Simulation summary

We ran RPBE ΔSCF on r²SCAN+rVV10 geometries on a surface W atom (bonded to 10 W, and to C of the adsorbate; 0.1 Å above the adsorbate-free surface's top heavy atom; one of 3 alike) beside reacted CoCp(CO)2 (split into C6H5CoO (on W) and CO (on W)) on W(110) (clean surface) (adsorption density 0.88 nm⁻²) (remark: its lab check passed, but had no case like this; other products may be lower) and found that its core-level W 4f7/2 binding energy (from the Fermi level, calibrated to one measured line) is 31.01 eV and its core-level W 4f7/2 binding-energy shift (relative to the substrate's own line) is -0.38 eV.